We ran PBEsol on Sc2RuSn(110) surface (P4/mmm, No. 123) (film thickness 9.1 Å) and found that its work function is 4.00 eV.
We ran HSE12 on La5Pb3Se (P63/mcm, No. 193) and found that its density of states within about 0.4 eV of the Fermi level is 0.483 states/eV per atom.
When HfNi2Si2(100) surface (P4/nmm, No. 129) (film thickness 7.4 Å) is calculated with PET-OMat-S (machine-learned potential), the surface energy is 1.93 J/m².
When a (100) film of FePt2Ni8 (about 12 Å thick (on the ordered crystal's own axes), with Pd for the outermost Pt) is calculated with r2SCAN, the density of states within about 0.2 eV of the Fermi level is 0.871 states/eV per atom, the spin polarisation near the Fermi level is -61.86 % and the largest spin moment on one atom is 3.106 μB.
When the (010) surface of Ba2SrAg (Pnma) (16.6 Å film) is calculated with PBEsol, the work function is 2.31 eV.
We ran r2SCAN on a neutral Nb vacancy (5-fold site) in ScAlNb2O8 (Cm) (36-atom cell, from the pure elements) and found that its formation energy is 17.80 eV.
We ran PBEsol on AlNbC2(11-20) surface (R-3m, No. 166) (film thickness 4.7 Å) and found that its surface energy is 3.06 J/m².
When a neutral Cr-site vacancy in CrPt4 (C2/m, No. 12) (Cr-rich limit, 30-atom supercell) is calculated with r2SCAN (remark: doubtful), the formation energy is 2.17 eV.
When O substituting for S (site 2 of 2) in MgZnS2 (Pna21) (1 in 16) is calculated with r2SCAN, the substitution energy is -1.17 eV.
When ScCuSSe (C2/m, No. 12) is calculated with HISS, the calculated smallest direct gap is 2.280 eV and the hole mass (harmonic mean over directions) is 0.371 m_e.
When Ti2Ta2Zn(001) surface (Fmmm, No. 69) (film thickness 11.0 Å) is calculated with SOGGA, the density of states within about 0.2 eV of the Fermi level is 1.180 states/eV per atom.
When the (100) surface of PtB (platinum monoboride) (I4/mmm, No. 139) (film thickness 9.5 Å) is calculated with HISS+SOC, the work function is 5.20 eV.
When Rh4Co(100) surface (C2/m, No. 12) (film thickness 11.4 Å) is calculated with EV93, the magnetic moment is 0.52 μB per atom.
When Li on the Hg site in stannite-type Cu2HgSnS4 (1 of 4 replaced) is calculated with HSE06 (remark: doubtful: it includes the strain energy of another functional's geometry), the substitution energy is -1.32 eV.
When MgZr2Mo (P4/mmm, No. 123) is calculated with PBEsol (remark: without LO-TO splitting), the highest zone-center phonon is 255 cm⁻¹.
We ran optB86b-vdW on RhNi3(100) surface (I4/mmm, No. 139) (film thickness 7.1 Å) and found that its density of states within about 0.2 eV of the Fermi level is 1.778 states/eV per atom, its spin polarisation near the Fermi level is -47.33 % and its largest spin moment on one atom is 0.795 μB.
We ran HISS on the (001) surface of lisiguangite (CuPtBiS3) (film thickness 18.7 Å) and found that its calculated smallest direct gap is 1.916 eV.
We ran r2SCAN on the (110) surface of ZrCoNiSn (F-43m) (6.6 Å film) and found that its work function is 3.93 eV.
We ran r2SCAN on Ca4HfPtO8 (P2/m, No. 10) and found that its shear modulus (Hill average) is 69.96 GPa, its Young's modulus (Hill average) is 179.2 GPa, its energy of mixing from Ca2PtO4 and Ca2HfO4 in the Pbam structure is 0.823 meV/atom, its Poisson's ratio (Hill average) is 0.281, its longitudinal speed of sound in a polycrystal is 6.134 km/s and its transverse speed of sound in a polycrystal is 3.387 km/s.
We ran HSE06 on a neutral Te interstitial in RbTe (Pbam) (32-atom cell, Te-rich) (remark: doubtful: it includes the strain energy of another functional's geometry) and found that its formation energy is 1.28 eV.
When Fe on the Hf site in AlB2-type hafnium diboride (1 of 8 replaced) is calculated with r2SCAN+SOC (remark: doubtful), the density of states within about 0.4 eV of the Fermi level is 0.141 states/eV per atom, the net spin moment of the cell is 3.59 μB and the largest spin moment on one atom is 3.119 μB.
We ran r2SCAN on Sn2Ge3SeTe4(100) surface (Imm2, No. 44) (film thickness 6.3 Å) (remark: doubtful: the gap is so narrow that the bands may be crossed or inverted) and found that its calculated smallest direct gap is 0.126 eV.
When Ag on the Cd site in NaCuCdS2 (P3m1, No. 156) (1 of 9 replaced) is calculated with optB86b-vdW (remark: doubtful: it includes the strain energy of another functional's geometry), the substitution energy is 0.70 eV.
We ran HISS on the (100) surface of In8Al (I4/mmm) (20.3 Å film) and found that its calculated band gap is 0.00 eV.
We ran SevenNet-0 (machine-learned potential) on Y5ZrN6 (C2/m) and found that its formation energy is -1.71 eV per atom.
We ran HSE06+D3(BJ) on a neutral Te-site vacancy (site 1 of 4) in YSb4Te7 (P-3m1, No. 164) (relative to the pure elements, supercell of 36 atoms) (remark: doubtful: it includes the strain energy of another functional's geometry) and found that its formation energy is 1.28 eV.
When a neutral Sc-on-Rh antisite defect in ScRhCu4 (F-43m, No. 216) (periodic cell with 24 atoms) is calculated with r2SCAN+rVV10, the density of states within about 0.4 eV of the Fermi level is 0.596 states/eV per atom.
We ran SevenNet-0 (machine-learned potential) on Mg4Y5Zn (P4/mmm, No. 123) and found that its bulk modulus is 47 GPa.
When Nb2VS6 (P-31m, No. 162) is calculated with TM (remark: doubtful: it includes the strain energy of another functional's geometry), the formation energy is -1.07 eV per atom.
We ran PBEsol on Mn2B (dimanganese boride) (I4/mcm, No. 140) and found that its formation energy is -0.48 eV per atom. In experiments on Mn2B (I4/mcm), the formation enthalpy is -91.6 kJ/mol (tetragonal, 298 K).
When Pb on the In site in Ca2Zn2In (P4/mbm, No. 127) (1 of 6 replaced) is calculated with r2SCAN, the lattice constant a is 7.627 Å, the lattice constant c is 4.198 Å, the mean distance from the doped site to its 4 nearest neighbours is 3.133 Å and the change in volume per atom is 0.503 %.
When Ba on the Rb site in Rb2AcOsO6 (Fm-3m, No. 225) (1 of 8 replaced) is calculated with HSE06 (remark: doubtful: it includes the strain energy of another functional's geometry), the substitution energy is -2.76 eV.